The (110) surface of CaAu4Sn12 (Im-3) was studied in r2SCAN meta-GGA, where its surface formation energy equals 0.63 J m-2.
Mg₅CdS₆ (C2/m) was studied in r²SCAN+rVV10, where its heat of formation equals -1.53 eV atom⁻¹.
Within RPBE, La₃Pd₄ (R3̄) (remark: −0.75 eV and −1.06 eV on other faces) is found to have a RPBE E_ad(CO) of -1.12 eV.
Ba₅In₄Bi₅ (P4nc) was studied in r²SCAN+rVV10 (remark: with most of the surface rearranged), where its elongation of the equilibrium crystal shape equals 1, its equilibrium crystal shape (ECS) flatness equals 1.129, its percentage area of the main crystallographic form in the equilibrium habit equals 29 %, its mean surface energy of the equilibrium morphology equals 0.60 J m-2, its formation energy of a 5 nm nanoparticle equals -0.682 eV atom⁻¹ and its equilibrium crystal shape (ECS) sphericity Ψ equals 0.97.
Mg15Hf48FeN16 (Fmm2) was studied in r2SCAN meta-GGA, where its total magnetic moment per atom equals 0.00 μB/atom.
monoclinic potassium hexabromostannate(IV) was studied in r2SCAN meta-GGA, where its average volume per atom equals 33.7 A^3/atom.
Bi₃Nb₁₂ReO₃₆ (1 0 0) (P1) was studied in r2SCAN meta-GGA, where its surface formation energy equals 0.72 J m-2.
Within r2SCAN meta-GGA, hexagonal Sc₃In (202̄1) is found to have a surface formation energy of 1.24 J m-2.
Hf₂Be₁₇ (R3̄m) was studied in r2SCAN meta-GGA, where its compression modulus equals 134 GPa.
Sn₂Sb₂Se₄S (P3̄m1) was studied in HSE06+D3, where its average volume per atom equals 25.2 A^3/atom.
When LaTe (Fm-3m) is measured, the density is 6.68 g/cm³ (cubic, theoretical density). Within r2SCAN meta-GGA, NaCl-type lanthanum monotelluride is found to have a calculated density of 6.46 g cm⁻³, an atomization energy per atom of 4.94 eV atom⁻¹ and a density of states at the Fermi energy of 0.714 per eV per atom.
Within r2SCAN meta-GGA, Pd₅InAl₂ (1 1 0) (Cmmm) is found to have a WF of 4.54 eV.
CaAl2Si2-type BaCd₂As₂ was studied in r²SCAN+rVV10, where its calculated density equals 6.25 g cm⁻³, its E_hull (compound itself excluded from the hull) equals -87 meV per atom and its atomization energy per atom equals 3.00 eV atom⁻¹.
Within r²SCAN+rVV10, Sr5Bi3 (P63/mcm) is found to have an average volume per atom of 37.9 A^3/atom.
Within r2SCAN meta-GGA, Li₃Zn₂SbO₆ (C2/m) is found to have an electronic part of the relative permittivity at the r²SCAN level of 3.55.
Within r2SCAN meta-GGA, SrV₃O₉ (C222₁) is found to have a compression modulus of 29 GPa.
La₃Co₂Ga₃ (C2/m) was studied in r2SCAN meta-GGA, where its average volume per atom equals 21.9 A^3/atom.
Within r²SCAN+rVV10, NdAgSn (202̄3) (P6₃mc) is found to have a surface formation energy of 1.34 J m-2.
Within r2SCAN meta-GGA, neutral Va_O in Ba₃Ru₂O₇ (I4/mmm) is found to have a change in net spin moment caused by a single vacancy of 1.28 Bohr magnetons.
Fe₇PtN₂ (Fm3̄m) was studied in r2SCAN meta-GGA, where its average volume per atom equals 11.2 A^3/atom.
Ba₃Bi₂O₈ (R3̄m) was studied in HSE06 hybrid DFT, where its min[E_CB2(k) − E_CB1(k)] for k near the CBM (HSE06, up to 5 eV) equals 0.61 eV.
Within GGA-PBEsol, ZrPtSi (2 1 0) (Pnma) is found to have a WF of 4.39 eV.
Within r2SCAN meta-GGA, Sr₄TiN₄ (0 1 1) (P1̄) is found to have a surface formation energy of 0.91 J m-2.
Neutral Va_Mg in ordered Mg₀.₅Cd₀.₅Te (P4̄m2) (Mg-rich) was studied in r²SCAN+rVV10, where its ΔE_f equals 4.20 eV.